Simulation summary

ScRb3Br6 in R-3, Se(Br) center, substitution level 1/18; r2SCAN; total spin moment per cell 1 μ_B; largest local magnetic moment (spin contribution) 0.490 μ_B
Bi2SrO6 in P-31m, Na(Bi) center, substitution level 1/6; r2SCAN; total spin moment per cell 4 μ_B; largest local magnetic moment (spin contribution) 0.515 μ_B
K2NaFeO3 in Cmme, S substituting for O (next to 1 Fe), 1 in 12; optB88-vdW; total spin moment per cell 0.000 μ_B; largest local magnetic moment (spin contribution) 3.668 μ_B
CoNa2Se2 in Ibam, Au(Co) center, substitution level 1/6; HSE06 (remark: not the ground state; doubtful: the run may have ended in a false, metastable or unconverged electronic or spin state); total spin moment per cell 14 μ_B; largest local magnetic moment (spin contribution) 2.469 μ_B
Ag2PbMnCl6 in R-3, neutral Cl vacancy, 30-atom cell; GAM; total spin moment per cell 16 μ_B; largest local magnetic moment (spin contribution) 4.557 μ_B
Sr2MnFeO6 in P4/mmm, neutral Mn-on-Fe antisite, 40-atom cell; HSE12s; total spin moment per cell 27 μ_B; largest local magnetic moment (spin contribution) 3.869 μ_B
MoRu5Co in P3m1, W substituting for Mo (next to 3 Co, 6 Mo and 3 Ru), 16.7% W; r2SCAN (remark: doubtful); total spin moment per cell 8.852 μ_B
Zn2SiO4 in P-3m1, N(O) center (4-fold site), 6.25% N doping; r2SCAN; total spin moment per cell 1 μ_B; largest local magnetic moment (spin contribution) 0.412 μ_B
Mo3RbS3 in P63/m, Mn(Mo) center, 16.7% Mn doping; SCAN+rVV10 (remark: doubtful: the moment doesn't fit the electron count, so bands are partly filled on this k-mesh); total spin moment per cell 1.334 μ_B; largest local magnetic moment (spin contribution) 2.537 μ_B
CoAuF6, Ni(Co) center in a sheet, substitution level 1/4; PBEsol (remark: doubtful: two programs disagree under PBEsol); total spin moment per cell 13 μ_B
Np4SO3 in Pm-3m, Ta substituting for Np (next to 4 O and 2 S), 25% Ta; PBEsol; total spin moment per cell 10.69 μ_B; largest local magnetic moment (spin contribution) 3.102 μ_B
stannite CdCu2SiTe4 in I-42m, Mo(Cu) center, substitution level 1/8; EV93 (remark: doubtful); total spin moment per cell 0.952 μ_B
InMg2SbN4 in Pmn21, Ge(Sb) center, substitution level 1/4; PBEsol (remark: doubtful: the moment doesn't fit the electron count, so bands are partly filled on this k-mesh); total spin moment per cell 0.879 μ_B; largest local magnetic moment (spin contribution) 0.127 μ_B
TaCsP2O8 in C2/m, F(O) center (site 2 of 3), substitution level 1/24; r2SCAN+rVV10; total spin moment per cell 1 μ_B; largest local magnetic moment (spin contribution) 0.203 μ_B
PbCaSr2Se4 in P2/m, Al(Pb) center, substitution level 1/4; r2SCAN+rVV10; total spin moment per cell 1 μ_B; largest local magnetic moment (spin contribution) 0.434 μ_B
MnNaSi2O6 clinopyroxene, Pt(Mn) center, substitution level 1/4; DD-r2SCANH; total spin moment per cell 13 μ_B; largest local magnetic moment (spin contribution) 4.603 μ_B
Hg3Zn5S5Se3 in P3m1, I substituting for Se (next to 4 Hg), 1 in 9; BEEF-vdW (remark: doubtful: the moment doesn't fit the electron count, so bands are partly filled on this k-mesh); total spin moment per cell 0.552 μ_B; largest local magnetic moment (spin contribution) 0.029 μ_B
TaSrNO2 in Pm, V(O)^{0} center (site 2 of 6), periodic cell with 30 atoms; PBEsol; total spin moment per cell 0.081 μ_B; largest local magnetic moment (spin contribution) 0.012 μ_B
BaTiO3 in Pm, neutral O vacancy (next to 2 Ti), 30-atom cell; r2SCAN; total spin moment per cell 1.974 μ_B; largest local magnetic moment (spin contribution) 0.323 μ_B
Sr3RaS4 in Cmmm, Na(Sr) center (site 1 of 2), substitution level 1/12; r2SCAN; total spin moment per cell 0.914 μ_B; largest local magnetic moment (spin contribution) 0.140 μ_B
Ga4NP3 in R3m, Si(P) center (site 2 of 3), substitution level 1/12; vdW-DF-C09 (remark: doubtful: the moment doesn't fit the electron count, so bands are partly filled on this k-mesh); total spin moment per cell 0.659 μ_B; largest local magnetic moment (spin contribution) 0.182 μ_B
SnGe3Si2N8 in R-3m, B(Si) center, substitution level 1/4; r2SCAN; total spin moment per cell 0.970 μ_B; largest local magnetic moment (spin contribution) 0.287 μ_B
FePO4 in P-1, V(Fe)^{0} center, periodic cell with 36 atoms; HLE16 (remark: doubtful: the run may have ended in a false, metastable or unconverged electronic or spin state); total spin moment per cell 2.003 μ_B
LaYO2Te in I4mm, As substituting for Te, 1 in 5; r2SCAN; total spin moment per cell 1 μ_B
Cu2Li2TeO6 in C2/m, V(Cu)^{0} center, periodic cell with 33 atoms; r2SCAN+D3(BJ)-ATM; total spin moment per cell 1 μ_B; largest local magnetic moment (spin contribution) 0.666 μ_B
NbTaMgBa3O9 in P3m1, V(Ba)^{0} center (site 1 of 3), periodic cell with 30 atoms; BLYP; total spin moment per cell 2 μ_B; largest local magnetic moment (spin contribution) 0.387 μ_B
HfSiO4 in I41/amd, Mn substituting for Hf, 1 in 6; PBEsol+SOC; total spin moment per cell 2.999 μ_B; largest local magnetic moment (spin contribution) 3.235 μ_B; largest magnitude of the atomic orbital moment μL 0.064 μ_B
TlRbI2 in R-3m, Cd(Tl) center, substitution level 1/7; PBEsol; total spin moment per cell 1 μ_B; largest local magnetic moment (spin contribution) 0.474 μ_B
CuC2NH2Br, Te(Br) center in a sheet, 25% Te doping; LDA (remark: doubtful); total spin moment per cell 0.333 μ_B; largest local magnetic moment (spin contribution) 0.068 μ_B
RhTeBr, O substituting for Br in a sheet, 1 in 12; r2SCAN; total spin moment per cell 1 μ_B; largest local magnetic moment (spin contribution) 0.471 μ_B
Mn3Ag3Na3Te5S in Cm, small pair separation; HLE17 (remark: not the ground state); total spin moment per cell 30 μ_B; largest local magnetic moment (spin contribution) 4.506 μ_B
AlCuMg2Se4 in I-42m, Fe(Mg) center, substitution level 1/8; PBEsol; total spin moment per cell 3.999 μ_B; largest local magnetic moment (spin contribution) 3.173 μ_B